Simulation summary

r2SCAN+rVV10 gives TlSrPS4 (space group P2_1/m) a formation energy of -1.09 eV/atom. r2SCAN meta-GGA gives TaVO5 (space group Pnma) a formation energy of -2.83 eV/atom. DFT (PBEsol) gives ZrSCl (space group Pmmn) a formation energy of -1.80 eV/atom. DFT (PBEsol) gives PrPd5Cu2 (space group I4/mmm) a formation energy of -0.40 eV/atom.